Calculated properties

Task: estimate the ωB97X-D3(BJ) result for a ligand-exchange intermediate for SnCl2(g) + SiF4(g) → SnClF(g) + SiClF3(g) (on the singlet surface, new bonds made with the old ones still present).
Answer: Sn–Cl separation for the bond that undergoes scission in the reaction 2.61 Å, Mayer bond order of the Sn–Cl bond broken in the reaction 0.49, Si–F separation for the bond that undergoes scission in the reaction 1.81 Å, Mayer bond order of the Si–F bond broken in the reaction 0.67, Sn–F distance (bond formed in the reaction) 2.16 Å and Sn-F MBO (bond formed on reaction) 0.34